Calculated properties

TiCu3Al (No. 63); GGA-PBEsol (remark: without LO-TO splitting); highest-frequency Γ mode without LO–TO splitting 320 cm-1
ordered Hf0.5Zr0.5Ni2 (No. 216); GGA-PBEsol (remark: without LO-TO splitting); highest-frequency Γ mode without LO–TO splitting 351 cm-1
MnFe2Ni2Ir7 (Cmm2); PET-OMat-S (machine-learned potential) (remark: without LO-TO splitting); highest-frequency Γ mode without LO–TO splitting 248 cm-1
MnCr2B4 (No. 71); MACE-MPA-0 (machine-learned potential) (remark: without LO-TO splitting); highest-frequency Γ mode without LO–TO splitting 886 cm-1
Li4IrO4 (No. 87); HSE (remark: not the ground state; without LO-TO splitting); highest-frequency Γ mode without LO–TO splitting 755 cm-1
Ru2CoSi (No. 216); HSEsol (remark: without LO-TO splitting); highest-frequency Γ mode without LO–TO splitting 277 cm-1
Au2NiSn (No. 129); GGA-PBEsol (remark: without LO-TO splitting); highest-frequency Γ mode without LO–TO splitting 205 cm-1
VAu3 (I4/mmm); GGA-PBEsol (remark: not the ground state; without LO-TO splitting); highest-frequency Γ mode without LO–TO splitting 188 cm-1